Computed values

r2SCAN predicts that CaLi2As in No. 160 has a bulk modulus of 35 GPa.